Relaxed structures from a DFT study of the reaction Br* + H* → HBr(g) (recombinative desorption) at facing atoms of two dimer rows (Si-Br and Ge-H) on otherwise H-covered Si(001)-2×1

They can include metastable forms, forms that only their symmetry keeps from distorting, and reference structures, such as a clean host or a free molecule. Many lattices were held, and may come from another functional. Learned potentials proposed many of the starting structures, and made any amorphous part.

A slab (1 Br, 1 Ge, 47 H and 111 Si atoms), relaxed in r2SCAN+rVV10 with the first 64 atoms held:
160
Lattice="15.3748 0 0 0 15.3748 0 0 0 25" pbc="T T F"
H 1.922 0.789 6
H 5.766 0.789 6
H 9.609 0.789 6
H 13.453 0.789 6
H 1.922 3.055 6
H 5.766 3.055 6
H 9.609 3.055 6
H 13.453 3.055 6
H 1.922 4.633 6
H 5.766 4.633 6
H 9.609 4.633 6
H 13.453 4.633 6
H 1.922 6.899 6
H 5.766 6.899 6
H 9.609 6.899 6
H 13.453 6.899 6
H 1.922 8.476 6
H 5.766 8.476 6
H 9.609 8.476 6
H 13.453 8.476 6
H 1.922 10.742 6
H 5.766 10.742 6
H 9.609 10.742 6
H 13.453 10.742 6
H 1.922 12.32 6
H 5.766 12.32 6
H 9.609 12.32 6
H 13.453 12.32 6
H 1.922 14.586 6
H 5.766 14.586 6
H 9.609 14.586 6
H 13.453 14.586 6
Si 1.922 1.922 6.968
Si 5.766 1.922 6.968
Si 9.609 1.922 6.968
Si 13.453 1.922 6.968
Si 1.922 5.766 6.968
Si 5.766 5.766 6.968
Si 9.609 5.766 6.968
Si 13.453 5.766 6.968
Si 1.922 9.609 6.968
Si 5.766 9.609 6.968
Si 9.609 9.609 6.968
Si 13.453 9.609 6.968
Si 1.922 13.453 6.968
Si 5.766 13.453 6.968
Si 9.609 13.453 6.968
Si 13.453 13.453 6.968
Si 0 1.922 8.327
Si 3.844 1.922 8.327
Si 7.687 1.922 8.327
Si 11.531 1.922 8.327
Si 0 5.766 8.327
Si 3.844 5.766 8.327
Si 7.687 5.766 8.327
Si 11.531 5.766 8.327
Si 0 9.609 8.327
Si 3.844 9.609 8.327
Si 7.687 9.609 8.327
Si 11.531 9.609 8.327
Si 0 13.453 8.327
Si 3.844 13.453 8.327
Si 7.687 13.453 8.327
Si 11.531 13.453 8.327
Si 3.876 0 9.682
Si 7.655 0 9.682
Si 11.563 0 9.683
Si 15.341 0 9.681
Si 3.873 3.843 9.682
Si 7.654 3.844 9.682
Si 11.563 3.843 9.682
Si 15.342 3.843 9.682
Si 3.875 7.687 9.683
Si 7.654 7.687 9.683
Si 11.567 7.687 9.682
Si 15.345 7.687 9.684
Si 3.874 11.531 9.682
Si 7.654 11.531 9.682
Si 11.564 11.531 9.682
Si 15.343 11.531 9.682
Si 1.921 -0.001 10.953
Si 9.609 -0.001 10.955
Si 1.92 3.844 10.957
Si 9.609 3.842 10.953
Si 1.924 7.686 10.96
Si 9.611 7.686 10.95
Si 1.92 11.529 10.957
Si 9.609 11.531 10.954
Si 5.766 0 11.121
Si 13.453 -0.001 11.121
Si 5.763 3.841 11.119
Si 13.453 3.842 11.12
Si 5.763 7.687 11.122
Si 13.455 7.687 11.123
Si 5.764 11.533 11.119
Si 13.453 11.531 11.12
Si 1.92 1.921 12.267
Si 9.608 1.921 12.268
Si 1.924 5.764 12.274
Si 9.615 5.766 12.265
Si 1.924 9.608 12.274
Si 9.615 9.606 12.265
Si 1.92 13.453 12.266
Si 9.608 13.451 12.268
Si 5.765 1.921 12.522
Si 13.453 1.921 12.521
Si 5.76 5.761 12.518
Si 13.457 5.762 12.521
Si 5.76 9.612 12.518
Si 13.457 9.611 12.521
Si 5.766 13.453 12.521
Si 13.453 13.452 12.522
Si 7.792 5.751 13.747
Si 7.793 9.621 13.747
Si 0.109 1.921 13.76
Si 3.733 1.916 13.758
Si 7.796 1.922 13.761
Si 11.421 1.921 13.76
Si 3.737 5.744 13.764
Si 0.109 5.762 13.765
Si 11.426 5.762 13.76
Si 0.109 9.61 13.765
Si 3.737 9.629 13.763
Si 11.427 9.61 13.76
Si 0.109 13.453 13.76
Si 3.734 13.457 13.757
Si 7.797 13.45 13.761
Si 11.421 13.451 13.76
Si 8.41 7.686 14.931
Si 0.718 -0.001 14.978
Si 3.125 -0.001 14.977
Si 8.405 -0.001 14.978
Si 0.719 3.839 14.982
Si 3.127 3.83 14.982
Si 8.406 3.842 14.983
Si 10.813 3.842 14.979
Si 0.686 7.686 14.99
Ge 3.133 7.687 15.027
Si 10.822 7.686 14.975
Si 0.72 11.534 14.981
Si 3.128 11.543 14.981
Si 8.406 11.529 14.982
Si 10.814 11.529 14.979
Si 10.813 15.373 14.977
H 3.661 -0.001 16.37
H 11.346 -0.002 16.371
H 0.182 3.836 16.374
H 3.662 3.829 16.376
H 7.865 3.849 16.372
H 11.347 3.844 16.373
H 0.137 7.686 16.378
H 11.313 7.686 16.383
H 0.183 11.535 16.374
H 3.662 11.544 16.375
H 7.865 11.521 16.372
H 11.347 11.528 16.373
H 0.183 15.373 16.372
H 7.871 15.373 16.371
H 3.686 7.687 16.459
Br 7.567 7.686 17.02
